Calculated properties

- gaseous Mg(OH)(acac), name: (acetylacetonato)(hydroxo)magnesium: ωB97M-V//ωB97X-D3(BJ) C 2p contribution to the orbital from which the electron is removed in vertical ionisation 61 %, O 2p contribution to the orbital from which the electron is removed in vertical ionisation 33 %, rms radius of the orbital vacated by ionization without geometry relaxation 1.7 Å